crystal	case	functional	remark	Maxwellian EII rate coefficient at kT_e = 2 eV [m³/s]	Maxwellian EII rate coefficient at kT_e = 3 eV [m³/s]	Maxwellian EII rate coefficient at kT_e = 5 eV [m³/s]	Maxwellian EII rate coefficient at kT_e = 10 eV [m³/s]
gaseous Mo(CO)2(PF3)	name: dicarbonyl(trifluorophosphine)molybdenum	binary-encounter-Bethe (BEB) theory on Hartree-Fock orbitals with an ωB97M-V threshold	not checked against measurements; Hartree-Fock's electronic state may differ from DFT's	6.5e-16	3.9e-15	2.1e-14	1e-13
gaseous NI3	name: nitrogen triiodide	binary-encounter-Bethe (BEB) theory on Hartree-Fock orbitals with an ωB97M-V threshold	not checked against measurements	9.5e-16	6.5e-15	3.5e-14	1.5e-13